First-principles data

Be2PN3 (space group Cmc2_1), arsenic-on-nitrogen substitution (next to 3 Be and 1 P), 1-in-18 replacement
functional: r2SCAN
remark: doubtful: the cell isn't fully relaxed
substitution energy E_sub: 6.72 eV

MoSi2-type Ti2Pd (space group I4/mmm), Si substituting for Ti, 1 in 18
functional: OFR2
remark: doubtful: it includes the strain energy of another functional's geometry
substitution energy E_sub: -0.41 eV

Al3Ga2BAs6 (space group Pm), silicon-on-gallium substitution (site 2 of 2), 1-in-4 replacement
functional: PET-OMat-S (machine-learned potential)
substitution energy E_sub: 0.99 eV

NbTaTi2C4 (space group P4mm), scandium-on-titanium substitution (site 1 of 2), 1-in-8 replacement
functional: r2SCAN+SOC
remark: doubtful: it includes the strain energy of another functional's geometry
substitution energy E_sub: 0.46 eV

In3CuAu12 (space group P4/mmm), lead-on-indium substitution (site 1 of 2), 1-in-6 replacement
functional: PET-OMAD-S (machine-learned potential)
substitution energy E_sub: 0.90 eV

Ga2PdLaSi (space group C2), nickel-on-silicon substitution, 1-in-5 replacement
functional: PET-OMat-S (machine-learned potential)
substitution energy E_sub: 0.44 eV

Ga2Zn2MgBa (space group P-3m1), lithium-on-zinc substitution, 1-in-18 replacement
functional: PBEsol
substitution energy E_sub: 0.16 eV

ZnCo2Y6 (space group Immm), tantalum-on-yttrium substitution (13-fold site), 1-in-24 replacement
functional: SG4
remark: doubtful: it includes the strain energy of another functional's geometry
substitution energy E_sub: 1.06 eV

Sn2Sb2STe4 (space group P-3m1), Se substituting for Te (6-fold site), 1 in 16
functional: r2SCAN+rVV10
substitution energy E_sub: -0.27 eV

A15 Nb3Ge, manganese-on-niobium substitution, 1-in-24 replacement
functional: PBEsol
substitution energy E_sub: 0.22 eV

Sc2Se (space group P-3m1), iodine-on-selenium substitution, 1-in-9 replacement
functional: HSE06
substitution energy E_sub: 2.36 eV

Hf2ScB6 (space group P-31m), zirconium-on-hafnium substitution, 1-in-12 replacement
functional: PBEsol
substitution energy E_sub: 0.09 eV